Formula & Space group & System & Method & Largest principal self-force constant with all other atoms frozen [eV/Å²] & on-site IFC (intermediate axis, other atoms fixed) [eV/Å²] & Lowest eigenvalue of the single-atom Hessian (all other atoms frozen) [eV/Å²] \\
\hline
diamond cubic silicon & - & substitutional Al atom paired with a substitutional N atom, charge 0, C3v symmetry, atom: the defect's Al, with 1 N and 3 Si as neighbours & r²SCAN & 10.5 & 10.4 & 8.05 \\
α-quartz silica & P3221 & substitutional C on the O site paired with a Cu interstitial defect, charge -1, C1 symmetry, atom: the defect's C, with 3 Si as neighbours & r²SCAN & 48.6 & 41.8 & 6.86 \\